Task: estimate the DFT-HSE06 result for Mg_Ga–Al_Ga in monoclinic gallium(III) oxide (charge 0, spin 1/2, on the Ga site with 6 O at a mean 2.00 Å and the Ga site with 6 O at a mean 2.00 Å, about C1 symmetry, nucleus: O with 3 Ga at 1.84 to 1.96 Å, 3.05 Å from the atom with the most spin).
Answer: smallest-magnitude principal value of the ¹⁷O hyperfine tensor 0.24 MHz, ¹⁷O A-tensor eigenvalue of intermediate magnitude 0.35 MHz, ¹⁷O principal hyperfine coupling constant (largest in magnitude) -11.2 MHz and core-polarisation term of the isotropic ¹⁷O HFCC 3.00 MHz

Task: estimate the DFT-HSE06 result for F_i–Ba_Hf in monoclinic hafnia (P21/c, no. 14) (charge 0, spin 1/2, about C1 symmetry, nucleus: O with 2 Hf at 2.08 to 2.23 Å, 1 O at 2.33 Å and 1 Ba at 2.43 Å, with the most spin) (remark: a lower, rearranged state exists).
Answer: smallest-magnitude principal value of the ¹⁷O hyperfine tensor 60.5 MHz, ¹⁷O A-tensor eigenvalue of intermediate magnitude 60.9 MHz, ¹⁷O principal hyperfine coupling constant (largest in magnitude) -278 MHz and core-polarisation term of the isotropic ¹⁷O HFCC 96.6 MHz

Q: What does DFT-HSE06 give for a Se_O center in monoclinic zirconium dioxide (charge +1, spin 1/2, on the O site with 3 Zr at a mean 2.09 Å, about C1 symmetry, nucleus: O with 4 Zr at 2.14 to 2.36 Å, 2.96 Å from the atom with the most spin) (remark: this charge is never the stable one)?
A: The smallest-magnitude principal value of the ¹⁷O hyperfine tensor is -6.56 MHz, the ¹⁷O A-tensor eigenvalue of intermediate magnitude is -6.70 MHz, the ¹⁷O principal hyperfine coupling constant (largest in magnitude) is -14.8 MHz and the core-polarisation term of the isotropic ¹⁷O HFCC is 2.04 MHz.

Task: estimate the DFT-HSE06 result for Mg_Al–Ge_Al in alpha-aluminum oxide (charge +1, spin 1/2, about C1 symmetry, nucleus: O with 3 Al at 1.85 to 2.22 Å and 1 Mg at 2.01 Å, with the most spin) (remark: HSE06, which gave the structure, may spread the hole too far).
Answer: smallest-magnitude principal value of the ¹⁷O hyperfine tensor 66.6 MHz, ¹⁷O A-tensor eigenvalue of intermediate magnitude 67.0 MHz, ¹⁷O principal hyperfine coupling constant (largest in magnitude) -254 MHz and core-polarisation term of the isotropic ¹⁷O HFCC 89.5 MHz

Task: estimate the DFT-HSE06 result for Sr_Hf–Mg_Hf in HZO (Pc, no. 7) (polar orthorhombic phase, Hf and Zr in alternate (001) planes, charge -1, spin 1/2, about C1 symmetry, nucleus: O with 1 O at 1.33 Å, 1 Mg at 2.04 Å, 1 Sr at 2.42 Å and 1 Zr at 2.50 Å, 1.33 Å from the atom with the most spin) (remark: this charge is never the stable one).
Answer: smallest-magnitude principal value of the ¹⁷O hyperfine tensor 38.1 MHz, ¹⁷O A-tensor eigenvalue of intermediate magnitude 40.9 MHz, ¹⁷O principal hyperfine coupling constant (largest in magnitude) -205 MHz and core-polarisation term of the isotropic ¹⁷O HFCC 67.0 MHz

Task: estimate the DFT-HSE06 result for N on O's site next to Ti on Mg's site in MgO (Fm-3m) (charge -1, spin 1, about C2 symmetry, nucleus: O with 5 Mg at 2.02 to 2.14 Å and 1 Ti at 2.20 Å, 2.2 Å from the atom with the most spin, mean of 2 alike).
Answer: smallest-magnitude principal value of the ¹⁷O hyperfine tensor 0.62 MHz, ¹⁷O A-tensor eigenvalue of intermediate magnitude -1.74 MHz, ¹⁷O principal hyperfine coupling constant (largest in magnitude) 3.51 MHz and core-polarisation term of the isotropic ¹⁷O HFCC 1.16 MHz

Q: What does DFT-HSE06 give for N on O's site next to Ti on Hf's site in HfSiO4 (I41/amd) (charge 0, spin 1/2, about Cs symmetry, nucleus: O with 1 Si at 1.64 Å, 1 Ti at 2.02 Å and 1 Hf at 2.30 Å, 2.91 Å from the atom with the most spin, mean of 2 alike)?
A: The smallest-magnitude principal value of the ¹⁷O hyperfine tensor is -1.06 MHz, the ¹⁷O A-tensor eigenvalue of intermediate magnitude is -1.28 MHz, the ¹⁷O principal hyperfine coupling constant (largest in magnitude) is -8.88 MHz and the core-polarisation term of the isotropic ¹⁷O HFCC is 1.96 MHz.